DFT-PBEsol gives Fe5Co4Mn [P4/mmm] a density of 8.684 g/cm³, a mean distance to the nearest neighbour of 2.415 Å, a lattice constant a of 2.788 Å and a mean distance from the Mn site to its 8 nearest neighbours of 2.410 Å.
DFT-r2SCAN gives Cl6K2NaSb [Fm-3m, no. 225] a density of 2.427 g/cm³, a mean distance to the nearest neighbour of 2.857 Å, a lattice constant a of 10.60 Å and a mean distance from the Na site to its 6 nearest neighbours of 2.675 Å.
DFT-PBEsol predicts that HfO8SiSnTi [Pmmm, no. 47] has a density of 6.365 g/cm³, a mean distance to the nearest neighbour of 1.941 Å, a lattice constant a of 3.013 Å, a lattice constant b of 6.580 Å, a lattice constant c of 6.594 Å and a mean distance from the Ti site to its 6 nearest neighbours of 1.996 Å.
DFT-PBE predicts that Ba2O9SrZr3 [P4/mmm, no. 123] has a density of 5.763 g/cm³, a mean distance to the nearest neighbour of 2.274 Å, a lattice constant a of 4.215 Å, a lattice constant c of 12.65 Å and a mean distance from the Zr site to its first shell of neighbours of 2.105 Å.
DFT-PBE gives AlAs2B3Bi2 [Cm, no. 8] a density of 6.638 g/cm³, a mean distance to the nearest neighbour of 2.218 Å, a lattice constant a of 12.94 Å, a lattice constant b of 3.672 Å, a lattice constant c of 6.722 Å and a β of the conventional cell of 100.6 °.
PBE+D3(BJ) predicts that PtSSe [P-3m1, no. 164] has a density of 9.198 g/cm³, a mean distance to the nearest neighbour of 2.461 Å, a lattice constant a of 3.673 Å, a lattice constant c of 9.460 Å and a mean distance from the Pt site to its 6 nearest neighbours of 2.461 Å.
DFT-PBEsol predicts that CrO6Sr2Ti [P4/mmm, no. 123] has a density of 5.420 g/cm³, a mean distance to the nearest neighbour of 2.070 Å, a lattice constant a of 3.839 Å, a lattice constant c of 7.714 Å and a mean distance from the Ti site to its 6 nearest neighbours of 1.933 Å.
DFT-PBE gives cubic titanium dioxide [Fm-3m, no. 225] a density of 4.693 g/cm³, a mean distance to the nearest neighbour of 2.094 Å, a lattice constant a of 4.835 Å and a mean distance from the Ti site to its 8 nearest neighbours of 2.094 Å. In the lab, TiO2 (rutile, P42/mnm) shows a density of 4.3 g/cm³ (specific gravity).